Task: estimate the HSE result for Ga₂Ge₂O₇(010) surface (C2/m) (8.5 Å thin film).
Answer: E_surf 0.82 J/m2

Q: What does MACE-MPA-0 (machine-learned potential) give for the (100) facet of Co-Pt-Cu compound CoPtCu₂ (I4̄m2) (3.7 Å thin film)?
A: The E_surf is 1.59 J/m2.

Task: estimate the GGA-PBEsol result for the (110) surface of W2IrRh (P4/mmm) (3.9 Å film).
Answer: E_surf 3.40 J/m2

Q: What does HSE give for the (100) facet of KAgSe (potassium silver selenide) (P4/nmm) (4.4 Å thin film)?
A: The E_surf is 0.29 J/m2.